amorphous ternary oxide containing gallium and zinc in a mole ratio of 1 to 2, O atom (bonded to 4 Zn; 2.97 Å from the defect) at interstitial H (charge -1; as H on metal; nearest metals Zn at 1.6 Å, Zn at 1.7 Å, Ga at 2.7 Å, Zn at 3.0 Å and Ga at 3.5 Å) by DFT (r2SCAN) (remark: such values missed their lab check; a learned potential made the glass; usually not the lowest form at this charge; includes a lasting rearrangement of the glass) => nuclear quadrupole coupling constant C_Q of ¹⁷O -1.85 MHz, electric field gradient asymmetry parameter 0.65
amorphous oxide with a metal composition of In:Ga:Zn = 2:3:1, O atom (bonded to 1 In, 2 Ga and 1 Zn at 1.86 to 2.33 Å), non-defective cell, melt-quench realization 7 by LAK on r²SCAN geometries (remark: such values missed their lab check; a learned potential made the glass) => nuclear quadrupole coupling constant C_Q of ¹⁷O -2.87 MHz
amorphous In-Ga-Zn oxide (In:Ga:Zn = 3:2:1), O atom (bonded to 3 In and 1 Ga at 1.86 to 2.54 Å), defect-free, quenched sample 8 by r²SCAN with semicore states (remark: such values missed their lab check; a learned potential made the glass) => nuclear quadrupole coupling constant C_Q of ¹⁷O -2.97 MHz
amorphous InGaZnO$_{4}$ (a-InGaZnO$_{4}$), O atom (bonded to 2 In and 1 Ga; 2.96 Å from the defect) at an O vacancy with one H 3.5 Å away (charge -1; as H on metal; the missing O was bonded to 3 In and 1 Zn; the metals nearest to the vacant site are Zn at 1.5 Å, Zn at 1.7 Å, Zn at 1.8 Å, Zn at 2.4 Å and Zn at 3.2 Å) by HSE06 on r²SCAN geometries (remark: such values missed their lab check; a learned potential made the glass; metals trap two of the electrons, and in HSE06 such forms are almost never as stable as charge +1; includes a lasting rearrangement of the glass) => nuclear quadrupole coupling constant C_Q of ¹⁷O 3.43 MHz
amorphous In-Ga-Zn oxide (In:Ga:Zn = 1:3:6), O atom (bonded to 2 Ga and 1 Zn at 1.85 to 1.96 Å), defect-free, quenched sample 8 by r²SCAN with semicore states (remark: such values missed their lab check; a learned potential made the glass) => nuclear quadrupole coupling constant C_Q of ¹⁷O 4.96 MHz
amorphous oxide with a metal composition of In:Ga:Zn = 4:1:1, O atom (bonded to 3 In and 1 Ga; 2.81 Å from the defect) at an O vacancy holding one H (charge -1; as H on metal; the missing O was bonded to 3 In; nearest metals In at 2.0 Å, In at 2.1 Å, In at 2.3 Å, In at 3.1 Å and In at 3.3 Å) by LAK on r²SCAN geometries (remark: such values missed their lab check; a learned potential made the glass; metals trap two of the electrons, and in HSE06 such forms are almost never as stable as charge +1; includes a lasting rearrangement of the glass; the sign means little, as η is near 1) => nuclear quadrupole coupling constant C_Q of ¹⁷O -2.22 MHz
amorphous oxide with a metal composition of In:Ga:Zn = 1:3:2, O atom (bonded to 1 In, 1 Ga and 1 Zn; 3.72 Å from the defect) at interstitial H (charge -1; as H on metal; nearest metals Ga at 1.8 Å, In at 2.1 Å, Ga at 2.5 Å, Zn at 2.6 Å and Ga at 2.6 Å) by LAK on r²SCAN geometries (remark: such values missed their lab check; a learned potential made the glass; usually not the lowest form at this charge) => nuclear quadrupole coupling constant C_Q of ¹⁷O 3.77 MHz
amorphous oxide with a metal composition of In:Ga:Zn = 2:1:3, O atom (bonded to 1 In and 3 Zn; 2.72 Å from the defect) at an O vacancy holding two H (charge +2; as one H on metal and a hydroxyl; the missing O was bonded to 4 In; nearest metals In at 2.2 Å, In at 2.2 Å, In at 2.5 Å, Zn at 3.0 Å and In at 3.1 Å) by LAK on r²SCAN geometries (remark: such values missed their lab check; a learned potential made the glass; includes a lasting rearrangement of the glass) => nuclear quadrupole coupling constant C_Q of ¹⁷O -1.81 MHz